First-principles data

| Crystal | Case | Method | Number of gauche defects in the tails [per cell] | Mean number of adsorbate–substrate bonds [per molecule] | Average O–Al bond length (molecule–surface) [Å] |
|---|---|---|---|---|---|
| bare NiAl(110) | ordered monolayer of the carboxylic acid C12H25NO2 (R-COOH → RCOO* + ½ H2, R = 11-aminoundecyl), 4.33 molecules per nm², 1 per cell | rev-vdW-DF2 | 0 | 2 | 1.90 |